Calculations on O₉Si₄Sn (space group No. 5) (at p = 4.5 GPa) with r²SCAN (remark: doubtful) yield a hole conductivity effective mass (directional harmonic mean) of 2.624 mₑ.
Calculations on C2As2F12N2Te4 (space group P21/c) with BEEF-vdW (remark: doubtful) yield a hole conductivity effective mass (directional harmonic mean) of 6.067 mₑ.
With r2SCAN+D3(BJ), we obtain for C₃H₅ClN₂O (space group No. 14) (remark: doubtful) a hole conductivity effective mass (directional harmonic mean) of 3.526 mₑ.
With TASK, we obtain for C₂₇H₂₂N₂O (space group No. 2) (at p = 1 GPa) a hole conductivity effective mass (directional harmonic mean) of 2.388 mₑ.